Computed values

DFT-PBEsol gives IrPt2CuAl8 (C222, orthorhombic) a density of states N(E) averaged over approximately EF ± 0.4 eV of 0.413 states/eV per atom. vdW-DF-cx predicts that a neutral Pd-on-Sn antisite in Pd3AuSn2Sb6 (R-3) (24-atom cell) has a density of states N(E) averaged over approximately EF ± 0.4 eV of 0.399 states/eV per atom. hybrid DFT (HSE06) predicts that Mg4ZrNb3N8 (R-3m, rhombohedral) has a density of states N(E) averaged over approximately EF ± 0.4 eV of 0.210 states/eV per atom. r2SCAN+D3(BJ) gives neutral V_S (site 5 of 6) in Sn4S6SeTe (P3m1, trigonal) (cell size N_atoms = 36) a density of states N(E) averaged over approximately EF ± 0.4 eV of 0.143 states/eV per atom.